When ordered In0.8Al0.2P [R3m, No. 160] is calculated with PET-OMAD-S (machine-learned potential), the average volume per atom is 24.4 Å^3/atom.